In4Se3S (R3m, #160)
functional: HSE06+D3(BJ)
formation energy: -0.6 eV/atom

Heusler Ni2TiAl
functional: DFT-LDA
formation energy: -0.7 eV/atom

Sr4AlGa3O10 (Fmm2, #42)
functional: DFT-LDA
remark: doubtful: it includes the strain energy of another functional's geometry
formation energy: -2.8 eV/atom

BaZrP2O8 (P-3m1, #164)
functional: MACE-MPA-0 (machine-learned potential)
formation energy: -3.0 eV/atom

AgCuIn2Se2S2 (P1, #1)
functional: r2SCAN+rVV10+SOC
formation energy: -0.6 eV/atom

Rb2PbCl6 (P-3m1, #164)
functional: r2SCAN+rVV10
formation energy: -1.6 eV/atom
lab value: Rb2PbCl6 (Fm-3m): formation enthalpy = -1293 kJ/mol, or -1.489 eV/atom (single crystal, 298 K)

Ca3TaN3 (Cmcm)
functional: MACE-MPA-0 (machine-learned potential)
formation energy: -1.1 eV/atom

Hf4BN3 (Pm-3m, #221)
functional: DFT (PBEsol)
remark: doubtful: two programs disagree under PBEsol
formation energy: -1.6 eV/atom

ScTiCo4 (F-43m, #216)
functional: PET-OMat-S (machine-learned potential)
formation energy: -0.3 eV/atom

SnZn3Se3Te (R3m, #160)
functional: HSE06 hybrid DFT
formation energy: -0.6 eV/atom

NbV2SiC4 (P3m1, #156)
functional: TM
remark: doubtful: it includes the strain energy of another functional's geometry
formation energy: 0.1 eV/atom

Hf2Mn3Fe (R-3m, #166)
functional: DFT (PBEsol)
formation energy: -0.3 eV/atom

Tl2CdGeS4 (I-42m, #121)
functional: DFT (PBEsol)
formation energy: -0.5 eV/atom

Zn7S6Te (Imm2, #44)
functional: PBEsol+D3(BJ)
remark: doubtful: it includes the strain energy of another functional's geometry
formation energy: -0.8 eV/atom

Rb2NaBaF6 (Fm-3m)
functional: DFT (PBEsol)
formation energy: -2.7 eV/atom

HfTiTe6 (Pm)
functional: rVV10
formation energy: -0.5 eV/atom

PdPtS4Cl4 (P-1)
functional: rev-vdW-DF2
formation energy: -0.5 eV/atom

Pt3SiGe (Cmcm)
functional: PET-OMat-S (machine-learned potential)
formation energy: -0.6 eV/atom

YMgAl4 (F-43m, #216)
functional: r2SCAN meta-GGA
formation energy: -0.3 eV/atom

Ti6Te3Se (Amm2, #38)
functional: rMS-RPBEl
remark: doubtful: it includes the strain energy of another functional's geometry
formation energy: -0.7 eV/atom

Ba2RuInO6 (Fm-3m, #225)
functional: DFT (PBEsol)
remark: not the ground state
formation energy: -2.0 eV/atom

Mg2CdZnTe4 (P-4m2, #115)
functional: DFT (PBEsol)
formation energy: -0.6 eV/atom

SrGa2O4 (Fd-3m, #227)
functional: MACE-MPA-0 (machine-learned potential)
formation energy: -2.2 eV/atom

ZnMnF6 (R-3, #148)
functional: DFT (PBEsol)
formation energy: -2.3 eV/atom

CaBiAlO4 (C2/m, #12)
functional: r2SCAN meta-GGA
formation energy: -2.4 eV/atom

MgZn2S2Se (I-4m2, #119)
functional: r2SCAN meta-GGA
formation energy: -1.1 eV/atom

FePd5 (P-62m, #189)
functional: SevenNet-l3i5 (machine-learned potential)
formation energy: 0.0 eV/atom

YCu6Sb (P4/mmm, #123)
functional: MACE-MPA-0 (machine-learned potential)
formation energy: 0.1 eV/atom

In3GaP3Sb (Pmm2, #25)
functional: MACE-MPA-0 (machine-learned potential)
formation energy: -0.2 eV/atom

CaAu2AgZn2 (P-3m1)
functional: DFT-LDA
formation energy: -0.4 eV/atom

W4Mo2C3Si3 (P3m1, #156)
functional: r2SCAN+SOC
formation energy: -0.1 eV/atom

RbCa2O6At (R-3, #148)
functional: DFT (PBEsol)
formation energy: -1.7 eV/atom